At the r2SCAN+rVV10 level, SrMg2As2 (P-3m1, no. 164) shows a hole mass (in the ab plane) of 0.63 m_e and a hole mass (along c) of 0.61 m_e.

According to r2SCAN+U+rVV10, KCdMnCl6 (C2/c) has a hole mass (at 12° from a) of 3.4 m_e, a hole mass (at 12° from the normal to the ab plane) of 18 m_e and a hole mass (along b) of 25 m_e.

At the r2SCAN level, AcNpO5 (Immm, no. 71) shows a hole mass (along c) of 0.77 m_e, a hole mass (along a) of 2.0 m_e and a hole mass (along b) of 7.2 m_e.

According to r2SCAN, SmTmS3 (Pnma, no. 62) has a hole mass (along a) of 0.73 m_e, a hole mass (along b) of 0.99 m_e and a hole mass (along c) of 1.2 m_e.